Computed values

| compound | method | remark | result |
|---|---|---|---|
| ligand-exchange pathway from In(CH₃)₃ + BH₃ to InH(CH₃)₂ + BH₂CH₃ in the gas phase | ωB97M-V//ωB97X-D3(BJ) | not checked against measurements | H(products) − H(reactants) at 298 K -37.7 kJ mol⁻¹; ΔG of reaction at 100 °C and 1 bar -41.8 kJ mol⁻¹; ΔG of reaction at 200 °C and 1 bar -43.4 kJ mol⁻¹; ΔG of reaction at 300 °C and 1 bar -45.1 kJ mol⁻¹; ΔG of reaction at 400 °C and 1 bar -46.9 kJ mol⁻¹ |
| the gas-phase reaction Al(EtCp) → Al(CH3) + cyclo[C(CH2)CHCHCHCH] | RPBE//PBE0-D3(BJ) | not checked against measurements | 298 K enthalpy of reaction 208.9 kJ mol⁻¹ |